Crystal & Symmetry & Case & Functional & Remark & Result \\
\hline
monoclinic hafnium oxide & #14 & Ru interstitial, charge +1, spin 1/2, about Ci symmetry & DD-PBE0 on HSE06 geometries & - & integrated spin density summed over all Hf sites -0.01 electrons; integrated spin density summed over all O sites 0.15 electrons; integrated spin density summed over all Ru sites 0.85 electrons \\
amorphous InGaZnO$_{4}$ & - & hydroxyl's O at interstitial H (charge -1; with two electrons trapped on metals) & LAK on r2SCAN geometries & such values missed their lab check; a learned potential made the glass; some sites may ionize in a larger cell; some sites aren't minima in HSE06; most sites include a lasting rearrangement of the glass; most sites are probably less stable than at charge +1 & mean abs(C_Q) of ¹⁷O bonded to 1 Ga and 1 Zn (7 sites) 5.47 MHz; mean abs(C_Q) of ¹⁷O bonded to 1 Ga and 2 Zn (3 sites) 5.93 MHz; mean abs(C_Q) of ¹⁷O bonded to 2 In and 1 Zn (5 sites) 5.51 MHz; mean abs(C_Q) of ¹⁷O bonded to 1 In and 1 Ga (11 sites) 6.09 MHz; size of the quadrupole coupling C_Q of ¹⁷O (mean over the 5 sites where it's bonded to 1 In, 1 Ga and 1 Zn) 5.73 MHz; mean abs(C_Q) of ¹⁷O bonded to 1 In and 1 Zn (3 sites) 6.46 MHz \\
SiMe2Cl2 adsorbed on amorphous SiO2 with 4.1 OH per nm² & - & coverage 0.69 per nm², intact & ωB97M-V//r2SCAN+rVV10 & the same calculation in r2SCAN+rVV10 missed its lab check; one small patch, and a learned potential made the glass; the surface is metastable, as it has a lower form & binding energy to the surface (negative if bound) -0.83 eV \\
SiH* → H* + Si* on Ru(10-11) & - & - & r2SCAN+rVV10//rev-vdW-DF2 & the same calculation in rev-vdW-DF2 missed its lab check; the saddle is mainly another motion than the bond's breaking & activation energy from the adsorbed reactant 0.50 eV \\
formation of MoO(NH$_{2}$NH)(OH)F$_{2}$ from MoO$_{2}$F$_{2}$ and N$_{2}$H$_{4}$ via gas-phase addition & - & - & CCSD(T)//ωB97X-D3(BJ) & not checked against measurements & Δ$_{r}$H(298 K) -48.7 kJ/mol \\
a-Na$_{2}$Si$_{2}$O$_{5}$ & - & reaction Si-O + H2O → Si-OH + H-O of one molecule with one Si-O bond, mean over 3 typical bonds & r2SCAN+rVV10 & this method missed its lab check on reaction energies; a learned potential made the glass; the search is unsure in glasses with a metal; at some sites the attacked bond doesn't fully break; at some sites it includes a lasting rearrangement of the glass & ΔE$_{r}$ with respect to the isolated gas molecule and the empty glass host (exothermic if < 0) -0.02 eV \\
Si(100) 2×1 with both atoms of every dimer bearing one H & - & etch step (*Si)2(*SiH)SiH + H2O(g) + H2O(g) → (*Si)2(*SiH)Si(OH) + H2(g) + H2O(g) (H2O replacing H, with a second H2O as the proton's relay), 1.18 nm² cell & r2SCAN+rVV10 & - & lower bound on the magnitude of the transition-state imaginary frequency 739 1/cm \\
bare Mo(110) & - & ordered monolayer of the amine C6H7N (R-NH2 → RNH2*, R = phenyl), 4.77 molecules per nm², 2 per cell & optB88-vdW on rev-vdW-DF2 geometries & this kind of calculation missed its lab check; such changes were mostly too negative; noisy by about 0.05 eV & work function shift relative to the uncoated surface -2.20 eV \\